DFT results

reaction AlH3(N(CH3)3)* → AlH3* + N(CH3)3* on Al/Ni-terminated NiAl(110) precovered with 3.2 PF3 per nm², cell cross-section 0.94 nm^2 / rev-vdW-DF2 (remark: this method missed its lab check on clean surfaces' barriers; no saddle was found on the path) / top of the proposed energy profile, referenced to the adsorbed reactant: 1.00 eV / barrier along the proposed path, relative to the gas-phase reactant: -1.07 eV
CF2 adsorbed on bare α-Al2O3(1-102), coverage 0.82 per nm², intact / HSE06-D3//r²SCAN+rVV10 (remark: not checked against measurements; at best metastable, as a reacted form is lower in r2SCAN+rVV10; a bond of the surface opens) / ΔE_ads (negative means binding): -1.45 eV
iridium(IV) oxide (IrO2) in #136, iodine trapped by the oxygen vacancy, 4 Ir and 6 O around I, counting O vacancy formation relative to pure O, I supplied by HI with loss of H2 / r²SCAN (remark: not checked against measurements) / heat of solution without zero-point correction: 7.55 eV / solution energy E_sol including zero-point energy: 7.59 eV
P-doped 2H-MoTe2 (P63/mmc) with 1% of Te sites substituted (2.6×10²⁰ cm⁻³), neutral dopants periodically arranged in the layered bulk, cell fixed to the undoped r2SCAN+rVV10 one, spin-orbit interaction omitted / LAK on r²SCAN+rVV10 geometries (remark: not checked against measurements) / CBM shift upon doping, with host-core alignment: 0.016 eV / Bloch character retained by the conduction band edge: 98 % / atom-projected weight of P at the conduction band edge E_C: 0.1 % / conduction band edge spin splitting (minority minus majority): 0.010 eV
elemental silicon (Si), substitutional Se next to substitutional Au, charge +1, spin 1, about C3v symmetry, nucleus: Si with 3 Si at 2.33 to 2.34 Å and 1 Au at 2.40 Å, 2.4 Å from the atom with the most spin, mean of 3 alike / r²SCAN on HSE06 geometries (remark: the ground state is unsure) / spin density integrated over the atom's Voronoi cell: 0.249 electrons
loss of one H atom from adsorbed CH3CH(CH3)OH to the Ir(111) surface, leaving CH3CH(CH3)O* and H*, at a CH2CHCH2 precoverage of 2.9 per nm², cell cross-section 1.03 nm^2 / r²SCAN+rVV10//rev-vdW-DF2 (remark: the same calculation in rev-vdW-DF2 missed its lab check on clean surfaces' barriers) / E_TS(covered) − E_TS(clean), both relative to the gas phase: 0.17 eV
F-covered Mo(111) surface, 9.7 × 10¹⁴ F atoms/cm² / r²SCAN+rVV10 on rescaled rev-vdW-DF2 geometries (remark: the same calculation in rev-vdW-DF2 missed its lab check on pure metals) / average adsorption energy per F atom relative to HF(g) − ½ H2(g), negative if exothermic: -1.55 eV
4H-carborundum in #186, Ti substitutional on Si next to a Cl substitutional on C, global-minimum configuration found for each charge state / DD-r²SCAN (remark: the spin is unsure; not checked against measurements) / lowest principal value of the force dipole tensor at defect charge q = +1, Fermi level at the top of the valence band (positive when it dilates the crystal): 10.6 eV / intermediate principal value of the force dipole tensor (elastic dipole, positive for dilation of the crystal) in the +1 charge state, E_F at the valence band top: 29.7 eV / largest principal value of the elastic dipole tensor in charge state +1 with the Fermi level at the VBM (positive for lattice expansion): 33.4 eV
the intermediate in the aqueous oxidation of the Ge-H bond of GeH(GeH3)(OH)-H (a cluster model of germanium) by H2O2, 3 further explicit waters, etchant at 1 mol/L, multistep oxidation; at this point: adduct / B3LYP-D4/C-PCM / Ge–H distance to the leaving group: 1.539 Å
osmium (Os) in #194, substitutional Re / r²SCAN / QTAIM atomic charge q(Re): 0.50 e / magnetic moment on the Re atom: 0 μB / relaxation volume: 0.5 Å3 / shortest rhenium-osmium distance: 2.67 Å
amorphous InGaZnO_x (In/Ga/Zn molar ratio 2/3/1), In atom (bonded to 4 O; to 5 O without the defect; 2.25 Å from the defect) at an O vacancy (charge +2; the missing O was bonded to 4 In; nearest metals In at 2.0 Å, In at 2.3 Å, In at 2.3 Å, In at 2.4 Å and Ga at 3.8 Å) / r²SCAN (remark: not checked against measurements; a learned potential made the glass; includes a lasting rearrangement of the glass; without the cell's charged background, about 0.2 eV higher per unit of positive charge; with the core hole its sign may differ) / In 1s BE shift (initial state only) vs. mean In BE of the defect-free film: 0.74 eV / In 1s BE shift (initial state only, same atom, defective minus pristine): 0.43 eV
Ni2Al3 in #164, Mn substitutional on Al, most stable of the symmetry-inequivalent sites / r²SCAN (remark: not checked against measurements) / solution energy of Mn relative to bulk Mn and bulk Al: 1.05 eV
amorphous In-Ga-Zn oxide (In:Ga:Zn = 1:4:1), O atom (bonded to 3 Ga; 3.75 Å from the defect) at an O vacancy (charge +2; the missing O was bonded to 3 Ga; nearest metals Ga at 2.4 Å, Ga at 2.7 Å, Ga at 2.9 Å, Ga at 3.3 Å and Ga at 3.5 Å) / r²SCAN (remark: such values missed their lab check; a learned potential made the glass) / ¹⁷O C_Q: 6.12 MHz / quadrupolar asymmetry: 0.23
the transition state of the gas-phase ligand exchange Al(CH3)2Cl + BBr3 → Al(CH3)BrCl + BBr2CH3, singlet path / ωB97X-D3(BJ) / length of the Al-C bond being cleaved: 1.99 Å / Mayer bond order for the Al-C bond being cleaved: 0.90 / length of the B-Br bond being cleaved: 1.98 Å / Mayer bond order for the B-Br bond being cleaved: 1.05 / Al···Br separation in the nascent bond: 2.57 Å / Mayer bond order (MBO) of the Al–Br bond being formed: 0.41
silicon dangling bond with two Si neighbors and one O neighbor, near the interface between Si(001) and HfSiO4, 0.7 Å into the Si from interface 1, the upper (001) face of Si against HfSiO4, total charge -1, reaction: Si-H + H in a bond of the channel → bare Si + H2 / r²SCAN + harmonic transition-state theory (remark: one path at one site in one model; the bonds that change differ from those named; the H2 is bound to the site; the reactants have a lower arrangement; only H's modes are counted, with one too many at the saddle; no tunnelling; the same calculation in HSE06 missed its lab check) / factor by which the forward reaction is faster with hydrogen than with deuterium at 125 °C: 2.2 / factor by which the forward reaction is faster with hydrogen than with deuterium at 400 °C: 1.4
HfO2 (polar orthorhombic Pca2₁) doped with K on 6.25% of the cation sublattice and charge-balanced by vacancies on 4.69% of O sites, stress-free, Hf30K2O61 SQS supercell, one configuration / GGA-PBEsol (remark: not checked against measurements; the polar phase is strongly distorted) / lattice constant a: 5.209 Å / unit-cell edge b: 5.035 Å / lattice constant c: 5.099 Å
rhombohedral lithium metaniobate in #161, Ba substitutional on Nb, best-case growth conditions for incorporation, μ_Ba = -6.04 eV and μ_Nb = -7.72 eV with the elemental standard states as zero / r²SCAN with HSE06 band edges (remark: not converged with the cell's size; not checked against measurements) / formation energy E_f of the defect with charge +3 for a Fermi level at the top of the valence band: 1.55 eV / formation energy E_f of the defect with charge +2 for a Fermi level at the top of the valence band: 3.32 eV / formation energy E_f of the defect with charge +1 for a Fermi level at the top of the valence band: 4.67 eV / formation energy E_f of the defect with charge 0 for a Fermi level at the top of the valence band: 6.69 eV / formation energy E_f of the defect with charge -1 for a Fermi level at the top of the valence band: 8.31 eV / formation energy E_f of the defect with charge -2 for a Fermi level at the top of the valence band: 10.58 eV
cubic dysprosium(III) oxide, Se substitutional on O, best-case growth conditions for incorporation, μ_Se = 0 eV and μ_O = -2.11 eV with the elemental standard states as zero / r²SCAN with HSE06 band edges (remark: the guest's 4f shell is frozen; not checked against measurements) / formation energy E_f of the defect with charge +3 for a Fermi level at the top of the valence band: -1.61 eV / formation energy E_f of the defect with charge +2 for a Fermi level at the top of the valence band: -1.04 eV / formation energy E_f of the defect with charge 0 for a Fermi level at the top of the valence band: 2.74 eV / formation energy E_f of the defect with charge -1 for a Fermi level at the top of the valence band: 7.88 eV / formation energy E_f of the defect with charge -2 for a Fermi level at the top of the valence band: 13.59 eV / formation energy ΔE_f with the Fermi level at the center of the bandgap: 2.74 eV
hydroxylated monoclinic ZrO2(-111), with 2.3 terminal OH, 2.3 bridging OH and 2.3 H2O per nm², Si atom (in SiH3; bonded to 3 H, and to O of the surface) of the adsorbed product of the step O-H* + SiH3(NiPr2) → O-SiH3* + HNiPr2, coverage 0.75 per nm² / HSE06 ΔSCF on r²SCAN+rVV10 geometries (remark: not checked against measurements; the product may have lower forms) / Si 2p3/2 XPS chemical shift vs. the Si atom bonded to 3 H and N in the free SiH3(NiPr2) molecule: -0.32 eV
a-InZnO (In:Zn = 1:2), Zn atom (bonded to 4 O; 3.88 Å from the defect) (the lower in shift of 2 such) at an O vacancy (charge 0; the missing O was bonded to 4 Zn; nearest metals Zn at 1.6 Å, Zn at 1.7 Å, Zn at 1.8 Å, Zn at 2.4 Å and Zn at 3.4 Å) / r²SCAN (remark: not checked against measurements; a learned potential made the glass; with the core hole its sign may differ) / Zn 1s BE shift (initial state only) vs. mean Zn BE of the defect-free film: -0.31 eV / Zn 1s BE shift (initial state only, same atom, defective minus pristine): -0.09 eV
bulk ZrF4 in C2/c, etch reaction ZrF4(s) + 4 HNMe2(g) → Zr(NMe2)4(g) + 4 HF(g) / ωB97M-V//r²SCAN+rVV10 (remark: only r2SCAN+rVV10 has a lab check's verdict) / overall reaction energy, normalized per atom removed: 7.55 eV
S_N substitutional at a three-Ga-backed N dangling-bond site near the Al2O3/GaN(0001) interface, 1.3 Å deep in GaN, interface 2, N-face (000-1) GaN/Al2O3 / HSE06 (remark: one site in one model) / shortest interatomic distance from the S atom to a bonded neighbour, Ga, charge state 0: 2.247 Å / IAO-based partial atomic charge on S at total charge 0: -0.16 e
amorphous InGaZnO_x (In/Ga/Zn molar ratio 2/1/3), O atom (bonded to 4 Zn; 3.02 Å from the defect) at an O vacancy holding one H (charge +1; as H on metal; the missing O was bonded to 1 In, 1 Ga and 2 Zn; nearest metals Zn at 1.8 Å, Zn at 1.9 Å, In at 2.2 Å, Ga at 2.3 Å and Zn at 3.4 Å) / r²SCAN (remark: such values missed their lab check; a learned potential made the glass) / ¹⁷O C_Q: -2.40 MHz / quadrupolar asymmetry: 0.43
HfZrO4 in Pc, Al on Zr's site next to Ta on Hf's site, polar orthorhombic phase, Hf and Zr in alternate (001) planes, charge +1, spin 1/2, about C1 symmetry, nucleus: Zr with 7 O at 2.04 to 2.30 Å, 3.67 Å from the atom with the most spin / PBEsol on HSE06 geometries (remark: hardly checked against measurements for such a metal; a lower, rearranged state exists; the isotropic part is numerically unsure by about 3 MHz; the isotropic part lacks core polarization) / isotropic hyperfine parameter a for zirconium-91: 4.27 MHz